DFT results

formula, symmetry, case, theory, atomic volume [Å³ per atom]
monoclinic ordered Hf0.5Zr0.5O2, Pc, -, PBE, 11
monoclinic Cd3SSe2, Cm, -0.5% uniaxial strain along [001], Stillinger-Weber (force field), 27
tetragonal O9PbSr2Ti3, P4/mmm, at 4 GPa, PBE, 12
Sr2NbTiO6, P4/mmm, at 16 GPa, PBEsol, 12